When CaLaCd2Si2 in No. 44 is calculated with MACE-MPA-0 (machine-learned potential), the formation energy is -0.4 eV/atom.
We ran r2SCAN on Mg2Lu3In in No. 164 and found that its formation energy is -0.2 eV/atom.
We ran SevenNet-l3i5 (machine-learned potential) on CdZn3S3Se in No. 160 and found that its formation energy is -0.7 eV/atom.
We ran PBEsol on AuCuInGaTe2Se2 in No. 1 and found that its formation energy is -0.3 eV/atom.
When Cs2BeO2 in No. 139 is calculated with LDA, the formation energy is -1.9 eV/atom.
We ran SCAN+rVV10 on Nb2Ti3Ir in No. 166 and found that its formation energy is -0.4 eV/atom.
When Mg2HgZn2Se5 in R3m is calculated with r2SCAN+SOC, the formation energy is -1.0 eV/atom.
When Nb4B2SnSb in P-6m2 is calculated with TM (remark: doubtful: it includes the strain energy of another functional's geometry), the formation energy is -0.6 eV/atom.
When Rh10NiPt in No. 139 is calculated with rVV10 (remark: doubtful: it includes the strain energy of another functional's geometry), the formation energy is 0.0 eV/atom.
When LaAuAl3 in No. 107 is calculated with r2SCAN, the formation energy is -0.7 eV/atom.
We ran TM on ScRhPt2 in No. 123 and found that its formation energy is -0.9 eV/atom.
We ran LDA on PbHgSeTe in No. 8 (remark: doubtful: it includes the strain energy of another functional's geometry) and found that its formation energy is -0.2 eV/atom.
When LaNiSi in No. 109 is calculated with HSE06, the formation energy is -0.8 eV/atom.
We ran MACE-MPA-0+D3(BJ) (machine-learned potential) on Ag7TaO6 in No. 146 and found that its formation energy is -0.8 eV/atom.
When Cs3AuSeS in No. 161 is calculated with PET-OMAD-S (machine-learned potential), the formation energy is -1.0 eV/atom.
When Ta10CoIr in No. 12 is calculated with SCAN+rVV10 (remark: doubtful: it includes the strain energy of another functional's geometry), the formation energy is -0.2 eV/atom.